Task: estimate the r²SCAN result for Ba4OP2 in I4/mmm, no. 139.
Answer: mass per unit volume 4.68 g/cc and cohesive energy 4.21 eV/atom

Task: estimate the GGA-PBE result for BiF5Sr in C2/c, no. 15.
Answer: mass per unit volume 6.14 g/cc, decomposition energy ΔE_d (compound minus competing phases) 12 meV per atom and cohesive energy 4.48 eV/atom

Q: What does r²SCAN give for C2Ca2CuK2O8 in Cmce, no. 64?
A: The mass per unit volume is 3.34 g/cc, the decomposition energy ΔE_d (compound minus competing phases) is 15 meV per atom and the cohesive energy is 5.30 eV/atom.

Q: What does r²SCAN+rVV10 give for BiBr3O3Y2 in Pmmn, no. 59?
A: The mass per unit volume is 6.04 g/cc, the decomposition energy ΔE_d (compound minus competing phases) is -11 meV per atom and the cohesive energy is 5.31 eV/atom.

Task: estimate the r²SCAN+U result for KNaV2O6 in C2.
Answer: mass per unit volume 2.78 g/cc and decomposition energy ΔE_d (compound minus competing phases) 33 meV per atom

Q: What does r²SCAN+U give for Cl6K2MnV in R-3, no. 148?
A: The mass per unit volume is 2.67 g/cc and the decomposition energy ΔE_d (compound minus competing phases) is 21 meV per atom.

Q: What does r²SCAN give for La2Pt3Si5 in Ibam?
A: The mass per unit volume is 9.22 g/cc, the decomposition energy ΔE_d (compound minus competing phases) is -28 meV per atom, the cohesive energy is 5.89 eV/atom and the N(E_F) is 0.27 per eV per atom.

Task: estimate the r²SCAN result for Cs2Cu2Se4Ti in P42/mcm, no. 132.
Answer: mass per unit volume 5.05 g/cc, decomposition energy ΔE_d (compound minus competing phases) -54 meV per atom and cohesive energy 3.80 eV/atom